Calculated properties

## Hf2GaN in P63/mmc
HSE06 hybrid DFT results
remark: without LO-TO splitting
top zone-centre optical mode: 544 1/cm

## Ga2Al3N5 in R3m, (0001) in-plane biaxial strain of -1.2%
DFT (PBEsol) results
volume per atom: 10.6 A^3/atom

## Sr4ZnCdBi4 in Cm
MACE-MPA-0 (machine-learned potential) results
lowest ω_opt(Γ) (< 0 if imaginary): 37.18 1/cm

## Ti4MoWC4 in Pm, (001) in-plane biaxial strain of +0.75%
r2SCAN+rVV10 results
N(E) within ~0.2 eV of EF: 0.294 states/eV per atom

## BaWAs3 in C2/m
DFT (PBEsol) results
E_form: -0.24 eV/atom

## Nb2SO3 in Pm
rVV10 results
E_form: -2.05 eV/atom

## Ga5Sb3Se3 in Pmm2
PET-OMAD-S (machine-learned potential) results
E_form: -0.29 eV/atom

## Mn2GaC in P6_3/mmc, lattice parameters set to Mo2GaC values
MS1 results
computed bandgap: 0.00 eV